Computed values

When a Ga atom (bonded to 5 O; 3.25 Å from the defect) at an O vacancy holding two H (charge 0; as two H on metals; the missing O was bonded to 3 Ga; nearest metals Ga at 1.9 Å, Ga at 2.3 Å, Ga at 2.7 Å, Ga at 3.0 Å and Ga at 3.3 Å) in amorphous In-Ga mixed oxide with a molar In-to-Ga ratio of 1:2 is calculated with HSE06 on r2SCAN geometries (remark: such values missed their lab check; a learned potential made the glass; includes a lasting rearrangement of the glass), the NQCC C_Q for Ga-71 is 11.7 MHz.

When an O atom (bonded to 3 In; to 4 In without the defect; 3.34 Å from the defect) at interstitial H (charge -1; as a hydroxyl; nearest metals Zn at 2.4 Å, In at 2.6 Å, In at 2.9 Å, In at 3.0 Å and In at 3.0 Å) in amorphous In-Zn oxide (In:Zn = 5:1) is calculated with HSE06 on r2SCAN geometries (remark: such values missed their lab check; a learned potential made the glass; the structure isn't a minimum in HSE06; it may ionize in a larger cell; metals trap two of the electrons, and in HSE06 such forms are almost never as stable as charge +1; includes a lasting rearrangement of the glass), the nuclear quadrupole coupling constant C_Q of ¹⁷O is 2.88 MHz.

We ran r2SCAN+rVV10 on the reaction P-O + H2S → P-SH + H-O of one molecule with one P-O bond in phosphosilicate glass with one P to eight Si (modelled as Si32P4O74) (at one 1.58 Å bond picked for a low transition state, with the attacked P bonded to 4 O, and the leaving O to 1 P and 1 Si at an angle of 143° to the bond, in the product) (remark: the glass is a bond-switching model) and found that its P–O distance (attacked atom to leaving atom) is 3.44 Å, its P(attacked)–S(molecule) distance is 2.07 Å, its d(S_molecule–H_transferred) is 5.43 Å and its O(leaving)–H(transferred) distance is 0.97 Å.

When V_O + F near the interface of a-SiO2 on a-InGaZnO4 (model 2) (5.7 Å into the amorphous SiO2 from interface 2) is calculated with HSE06 (remark: one site in one model; a lower state of another sort isn't counted; not checked against measurements), the binding energy (positive if bound) relative to interstitial F 5.4 Å into the amorphous SiO2, Fermi level at the VBM of amorphous InGaZnO4 is 2.76 eV and the E_b(F) referenced to F interstitial 5.4 Å inside a-SiO2, bound > 0, E_F = midgap of a-InGaZnO4 is 4.07 eV.

We ran PBEsol on HSE06 geometries on hydrogen in an interstitial position neighboring a magnesium-for-titanium substitution in antiferrodistortive SrTiO3 (charge 0, spin 1/2, about C1 symmetry, nucleus: H with 1 O at 0.97 Å, 1 Mg at 2.00 Å and 2 Sr at 2.43 to 2.44 Å, part of the defect, 2.69 Å from the atom with the most spin) (remark: this charge is never the stable one; some of the distortion may be the host's own) and found that its isotropic component of the ¹H hyperfine tensor is 0.04 MHz, its ¹H dipolar hyperfine coupling T (A∥ = a_iso + 2T) is 1.66 MHz and its net spin within the atom's Voronoi cell is -0.001 electrons.

We ran r2SCAN on Ge3N4 (space group P63/m) (β-Si3N4-type structure, in shear on (0001) along [-12-10], other stresses relaxed) and found that its interatomic distance of the most elongated Ge-N neighbor pair at 0% applied shear strain is 1.836 Å, its interatomic distance of the most elongated Ge-N neighbor pair at 1.4% applied shear strain is 1.836 Å, its interatomic distance of the most elongated Ge-N neighbor pair at 3.5% applied shear strain is 1.837 Å, its interatomic distance of the most elongated Ge-N neighbor pair at 7% applied shear strain is 1.839 Å, its interatomic distance of the most elongated Ge-N neighbor pair at 10.5% applied shear strain is 1.841 Å and its interatomic distance of the most elongated Ge-N neighbor pair at 14% applied shear strain is 1.847 Å.

We ran HSE06 on Ag on Ge's site in rutile GeO2 (space group P42/mnm) (charge 0, spin 1/2, about D2h symmetry, nucleus: O with 3 Ge at 1.86 to 1.89 Å, 4.38 Å from the atom with the most spin, mean of 2 alike) and found that its ¹⁷O A-tensor eigenvalue of smallest magnitude is -9.32 MHz, its oxygen-17 hyperfine interaction tensor eigenvalue with the middle absolute value is -9.35 MHz, its principal component of A(¹⁷O) with the largest absolute value is -21.5 MHz and its core correction A_1c to the ¹⁷O Fermi-contact hyperfine coupling is 3.02 MHz.

When the band of the skeletal bend at Si bonded to three C and O (mixed with the antisymmetric Ga-O stretch of O bonded to two Ga and Si; skeletal bend at N bonded to two C and two Ga; one mode per cell) at the reacting site after the step SiMe3(NMe2) → SiMe3* + NMe2* on bare β-Ga2O3(010) (1.4 nm² cell) is calculated with rev-vdW-DF2 (remark: such values missed their lab check in r2SCAN+rVV10; the product may have lower forms), the harmonic frequency ω is 474 1/cm.

We ran HSE06 on vanadium in an interstitial position in zinc-blende Si0.5Ge0.5 (an ordered alloy, charge +1, spin 2, about Td symmetry, nucleus: V with 4 Si at 2.51 Å and 6 Ge at 2.80 to 2.82 Å, part of the defect and with the most spin) (remark: not checked against measurements; the ground state is unsure; a mean over unlike nuclei or directions) and found that its eQV_zz/h (⁵¹V) is 0.00 MHz.

When a germanium-for-yttrium substitution neighboring a germanium-for-yttrium substitution in C-type Y2O3 (charge -1, spin 1/2, on the Y site with 6 O at a mean 2.28 Å and the Y site with 6 O at a mean 2.28 Å, about C1 symmetry, nucleus: O with 1 Ge at 1.78 Å and 2 Y at 2.22 to 2.50 Å, 1.78 Å from the atom with the most spin) is calculated with r2SCAN on HSE06 geometries (remark: this charge is never the stable one), the nuclear quadrupole coupling constant of ¹⁷O is -4.95 MHz and the net spin within the atom's Voronoi cell is 0.103 electrons.

When a boron-for-silicon substitution neighboring a boron-for-carbon substitution in 3C-SiC (space group F-43m) (3C polytype, charge -1, C3v symmetry, local vibrational mode: the highest of 2, mostly of atoms other than the defect's B and B, in a phonon gap) is calculated with r2SCAN, the kinetic energy fraction of the mode localised on the largest contributor of the 3 C neighbours at 1.70 Å from the defect B is 0.21, the 2nd highest kinetic energy distribution (KED) fraction among the 3 carbon atoms 1.70 Å from the defect's boron is 0.19, the 3rd largest fractional contribution to the mode kinetic energy among the 3 C neighbors 1.70 Å away from the B of the defect is 0.19 and the fraction of the mode's kinetic energy on the defect B atom nearest to C is 0.03.

When the short-circuited Cu/PbTiO3/Cu heterostructure (tetragonal P4mm film, all layers (001)-oriented) (17 cation planes thick, ending in TiO2, fcc Cu strained to fit the film, abrupt single-domain model) is calculated with HSE06 band edges on the r2SCAN+rVV10 line-up (remark: this method missed its lab check; the electrode is strained by up to 8.7%; carriers spilled into the film in r2SCAN+rVV10, so barriers and fields reflect a pinned band edge, not the interface), the electron SBH at the interface on the tail side of the polarization vector is 1.03 eV, the Schottky barrier for electrons Φ_Bn (P toward the contact) is -0.01 eV, the E_F − E_V at the interface that the polarisation points away from is 1.83 eV and the hole barrier Φ_h at the interface with positive bound polarization charge is 2.87 eV.